Simulation summary

crystal, theory, remark, E_GB [J/m²], V_exc per unit area [Å]
Σ83 (119)[1-10] symmetric tilt grain boundary in rock-salt HfN, r2SCAN, not checked against measurements; may depend on the cell's size, 1.74, 0.87